DFT results

1. IrRhZn$_4$Si$_2$, (11$\bar{2}$0)-oriented film, about 8 Å thick, with Co for the outermost Ir: HISS calculated band gap 0.00 eV
2. tetragonal La$_2$Ni$_3$AlGe$_4$ [P$\bar{4}$m2]: MACE-MPA-0 (machine-learned potential) C11 155.1 GPa, C12 48.35 GPa, C13 77.55 GPa, C33 167.8 GPa, C44 -15.09 GPa
3. hexagonal LaIr (10$\bar{1}$0) surface [P6$_3$/mmc], 7.7 Å film: r²SCAN mean NN distance 2.816 Å, film thickness (nucleus to nucleus) 5.986 Å, shortest interatomic distance 2.713 Å
4. monoclinic HfTaTi$_2$Se$_8$ [Cm], two-dimensional (2D) nanosheet, 2 layers: HSE06+D3(BJ) D(E) averaged from about 0.2 eV below to about 0.2 eV above E$_F$ 0.281 states/eV per atom
5. cubic WO$_2$ (tungsten(IV) oxide) [Fm$\bar{3}$m], (110) surface plane, 13.8 Å film: r²SCAN surface energy σ 0.88 J m-2
6. PtAuCuIn [I-4m2], (100) surface, 9.9 Å film: r²SCAN (remark: doubtful) D(E) averaged from about 0.2 eV below to about 0.2 eV above E$_F$ 0.372 states/eV per atom
7. monoclinic ZrWMoN$_2$ (010) surface [Cc], 10.4 Å film: r²SCAN+SOC D(E) averaged from about 0.2 eV below to about 0.2 eV above E$_F$ 0.429 states/eV per atom
8. FeCoNi3 [Cmcm], (110) surface, 13.8 Å film: r²SCAN work function φ 4.48 eV
9. cubic Sc$_2$IrAl [Fm$\bar{3}$m], neutral Al vacancy (V$_{Al}$), 32-atom cell, from the pure elements: r²SCAN+SOC energy of formation 0.55 eV
10. orthorhombic Ba$_4$Ni [Fdd2], neutral native Ba interstitial (Ba$_{i}$), 30-atom cell, Ni-rich: HSE06 (remark: doubtful: it includes the strain energy of another functional's geometry) energy of formation 1.77 eV
11. thortveitite-type Sc2Ge2O7 [C2/m], (110) surface, 10.3 Å film: TM IP 7.32 eV
12. tetragonal Ti$_2$Ge [P4/nmm]: r²SCAN+SOC D(E) averaged from about 0.2 eV below to about 0.2 eV above E$_F$ 0.845 states/eV per atom
13. tetragonal TaPd$_2$ (001) surface [I4/mmm], 12.5 Å film: optPBE-vdW surface energy σ 2.04 J m-2
14. Nb2MoVS8 [P-6m2]: rVV10 ΔH$_f$ -1.06 eV atom⁻¹
15. cubic Nb$_2$VMo [F$\bar{4}$3m], neutral vanadium vacancy (Vac$_{V}$), 32-atom cell: HSE06 D(E) averaged from about 0.4 eV below to about 0.4 eV above E$_F$ 0.886 states/eV per atom
16. orthorhombic Co$_2$Cu$_5$ (100) surface [Immm], 6.1 Å film: MS0 (remark: doubtful) D(E) averaged from about 0.2 eV below to about 0.2 eV above E$_F$ 0.403 states/eV per atom, spin polarisation near the Fermi level 3.43 %
17. orthorhombic Pb$_3$Se$_2$S [Cmcm]: r²SCAN mass density 7.773 g/cm^3, mean NN distance 3.051 Å, a-axis length 12.68 Å, b 7.313 Å, unit cell dimension c 7.482 Å, average nearest-neighbor distance around S (CN = 6) 3.034 Å
18. UNI [P4/nmm]: GGA-PBEsol (remark: doubtful) D(E) averaged from about 0.4 eV below to about 0.4 eV above E$_F$ 1.446 states/eV per atom, spin polarisation near the Fermi level 93.30 %
19. FePt3Ga [C2/c], (100) surface, 4.4 Å film: HSE06 work function φ 4.95 eV
20. tetragonal Hf$_2$MnB$_2$ [P4/mbm], Re substituting for Mn (Re$_{Mn}$), 1 in 6: HSE06 D(E) averaged from about 0.4 eV below to about 0.4 eV above E$_F$ 0.250 states/eV per atom
21. NaNiAsO4 [R-3]: EV93 highest spin moment of any atom 1.619 μB
22. trigonal LaAl$_2$C$_2$ (10$\bar{1}$1) surface [P$\bar{3}$m1], 5.5 Å film: MACE-MPA-0 (machine-learned potential) surface energy σ 0.91 J m-2
23. cubic Fr$_2$ScAgCl$_6$ [Fm$\bar{3}$m]: GGA-PBEsol static k value 9.7
24. trigonal SrAg$_2$Te$_2$ (11$\bar{2}$0) surface [P$\bar{3}$m1], 6.9 Å film: vdW-DF-C09 IP 4.31 eV
25. tetragonal BaH$_5$O$_3$Cl [P4/nmm], Y substituting for Ba (Y$_{Ba}$), 1 in 4: rVV10 calculated largest gap near E$_F$ 4.161 eV, calculated electronic gap between occupied and empty levels 0.000 eV
26. orthorhombic NaPd$_3$Si$_2$ [Imm2]: r²SCAN a-axis length 7.059 Å, b 9.756 Å, unit cell dimension c 5.689 Å
27. orthorhombic LaAuCuGa$_2$ [Cmme]: HSE06 D(E) averaged from about 0.4 eV below to about 0.4 eV above E$_F$ 0.441 states/eV per atom
28. triclinic Ca$_2$AlGeAs [P$\bar{1}$], neutral Al vacancy (V$_{Al}$), 30-atom cell, from the pure elements: GGA-PBEsol energy of formation 1.68 eV
29. monoclinic Pb$_2$SeO$_4$F$_2$ [C2/c]: HSE06 ΔH$_f$ -1.42 eV atom⁻¹
30. rhombohedral Pt$_2$CuIn$_4$ (11$\bar{2}$0) surface [R$\bar{3}$m], 10.7 Å film: r²SCAN+SOC work function φ 4.36 eV
31. trigonal LiCeCu$_2$P$_2$ (11$\bar{2}$0) surface [P$\bar{3}$m1], 7.9 Å film: PBEsol+SOC magnetization M 0.14 Bohr magnetons per atom
32. monoclinic Na$_2$Li$_2$ZrS$_4$ [C2/m]: r²SCAN (remark: doubtful) direction-averaged hole mass m$_h$ (harmonic mean) 0.834 mₑ